RPBE on r2SCAN geometries predicts that the GSFE-curve midpoint (u/b = 0.5, b = 1/6[11-2]) on (111) in random fcc Ir₀.₈₃₃Ru₀.₁₆₇ (neglecting segregation) (remark: not checked against measurements) has a generalized stacking fault energy of 664 mJ/m².